DFT results

Ba2NiP (space group R3m, rhombohedral) / GGA-PBEsol / lowest optical phonon at the zone centre (negative if imaginary): 62.61 cm⁻¹
Fe2Co3Ge (space group P-3m1, trigonal) / GGA-PBEsol / lowest optical phonon at the zone centre (negative if imaginary): 91.26 cm⁻¹
Y6Rh5Pd (space group Cmmm) / PET-OMat-S (machine-learned potential) / lowest optical phonon at the zone centre (negative if imaginary): 71.93 cm⁻¹
Mn3B2 (space group P4/mbm, tetragonal) / PET-OMat-S (machine-learned potential) / lowest optical phonon at the zone centre (negative if imaginary): 200.4 cm⁻¹
Zr2TaRh (space group P4/mmm, tetragonal) / PET-OMAD-S (machine-learned potential) / lowest optical phonon at the zone centre (negative if imaginary): 110.9 cm⁻¹
Hf4SiP (space group P4/mcc, tetragonal) / GGA-PBEsol / lowest optical phonon at the zone centre (negative if imaginary): 110.7 cm⁻¹
Fe2Zr3Si4 (space group C2/m, monoclinic) / GGA-PBEsol / lowest optical phonon at the zone centre (negative if imaginary): 125.7 cm⁻¹
Y2SnC (space group P6_3/mmc, hexagonal) / GGA-PBEsol / lowest optical phonon at the zone centre (negative if imaginary): 52.02 cm⁻¹
Fe5WSi4 (space group P4/mmm) / MACE-MPA-0 (machine-learned potential) / lowest optical phonon at the zone centre (negative if imaginary): 69.71 cm⁻¹
SrPtH4 (space group Immm, orthorhombic) / PET-OMat-S+D3(BJ) (machine-learned potential) / lowest optical phonon at the zone centre (negative if imaginary): 93.70 cm⁻¹
LaYNiCu (space group F-43m, cubic) / GGA-PBEsol / lowest optical phonon at the zone centre (negative if imaginary): 48.35 cm⁻¹
Ti2WAl (space group P4/mmm, tetragonal) / PET-MAD-S 1.6 (machine-learned potential) / lowest optical phonon at the zone centre (negative if imaginary): 176.7 cm⁻¹